Computed values

## bixbyite Y$_{2}$O$_{3}$, complex of a Si-on-Y substitution and a F-on-O substitution, charge state -2, at the Y site coordinated by 6 O at 2.25–2.33 Å
DFT (r2SCAN) results
remark: such values missed their lab check, which had only other elements
initial-state Y 3d binding-energy shift from the perfect crystal (one atom 4.3 Å from the defect's centre, the higher in value of 2 sorts there): -0.67 eV
initial-state Y 3d binding-energy shift from the perfect crystal (one atom 5.5 Å from the defect's centre): -0.62 eV